tetragonal titanium orthosilicate in I-4 by rigid-ion Morse (force field) → mean atomic volume 20.0 Å³ per atom
antifluorite potassium selenide in Fm-3m by WC → calculated bandgap 2.16 eV
hexagonal ordered Si0.5Sn0.5 in P6_3mc by SevenNet-l3i5 (machine-learned potential) → mean atomic volume 28.2 Å³ per atom
tetragonal potassium cadmium mercury chloride K2CdHgCl6 in P4/mmm by SevenNet-l3i5 (machine-learned potential) (remark: without LO-TO splitting) → ω_max(Γ) 226 1/cm